[r2SCAN] SnNi₂Zr [Fm-3m]: density of electronic states g(E) within roughly 0.2 eV on either side of the Fermi level = 0.543 states/eV per atom, Fermi velocity averaged over the Fermi surface = 3.870 10⁵ m/s
[HISS+SOC] Th₂N₂S [P-3m1]: computed direct gap Eg,dir = 2.958 eV